| formula | symmetry | theory | calculated band gap [eV] |
|---|---|---|---|
| AsCl6HRb2 | #8 | HSE06 | 4.15 |